formula; symmetry; functional; result
Pd3Te8; R-3; r²SCAN+rVV10; "average QTAIM charge of Pd -0.16 e; average QTAIM charge of Te 0.06 e"
Ta3CrS6; P6322; r²SCAN; "avg. Bader vol. (Cr) 10.0 Å3; avg. Bader vol. (Ta) 13.2 Å3; avg. Bader vol. (S) 21.0 Å3"